Computed values

PBE run on α-quartz GeO2 (P3221) finished: theoretical band gap = 3.2 eV [experiment: band gap = 6.6 eV (hexagonal, quartz type)]
HSE06@PBE run on Al3Ga2As5 (C2, no. 5) finished: theoretical band gap = 2.1 eV
GW (G0W0@PBE) run on TiCaO3 (Pm-3m, no. 221), on the lattice of SrTiO3 finished: theoretical band gap = 3.3 eV [experiment: unstrained TiCaO3 (Pnma): band gap = 3.62 eV]
LDA run on ZnHgSSe (R3m, no. 160), +3% biaxial strain in the (0001) plane, other dimensions held finished: theoretical band gap = 0.0 eV
PBE run on Pt5Ni3 (Cmm2) finished: theoretical band gap = 0.0 eV
PBEsol run on ZnMgO2 (Pm, no. 6), +2% biaxial strain in the (010) plane finished: theoretical band gap = 1.5 eV [experiment: Mg0.5Zn0.5O (alloy): band gap = 4.5 eV (film, metastable solid solution)]
PBE run on ZrHf4C5 (I4/mmm, no. 139), +1.5% biaxial strain in the (001) plane finished: theoretical band gap = 0.0 eV
vdW-DF2 run on CoNi3Si8 (Pmmm), +1% biaxial strain in the (001) plane finished: theoretical band gap = 0.0 eV
PBEsol run on B20 MnSi, +1.6% uniaxial strain along [111] finished: theoretical band gap = 0.0 eV [experiment: unstrained MnSi (P213): band gap = 0 eV (a metal, no gap)]
optB88-vdW run on Ti2ZrPb3O9 (Pmm2, no. 25), +0.8% biaxial strain in the (001) plane finished: theoretical band gap = 2.1 eV
GLLB-SC run on CdPbGeTe4 (I-4, no. 82) finished: theoretical band gap = 0.6 eV
PBE0@PBE run on alpha-CsCl, -1% biaxial strain in the (111) plane finished: theoretical band gap = 7.4 eV [experiment: unstrained CsCl (Pm-3m): band gap = 8.1 eV]